Computed values

- (110)-oriented rock-salt LaSe surface, 17.0 Å film: DFT (PBEsol) E<sub>surf</sub> 1.0 J/m²
- Nb2CSn MAX phase (space group P63/mmc), In substituting for Sn, 1 in 8: DFT (PBEsol) substitutional energy 0.1 eV
- orthorhombic Pd<sub>2</sub>GeSi (space group Pmc2<sub>1</sub>), zinc-on-silicon substitution (Zn<sub>Si</sub>), 1 in 8: MACE-MPA-0 (machine-learned potential) substitutional energy 0.0 eV
- trigonal WMo<sub>3</sub>S<sub>2</sub>Se<sub>6</sub> (space group P3m1), neutral vacant selenium site (Va<sub>Se</sub>) (site 4 of 6), 36-atom cell: PBE+D3(BJ) mean outward displacement of first-shell atoms from the defect site -0.028 Å, largest host-atom relaxation distance 0.038 Å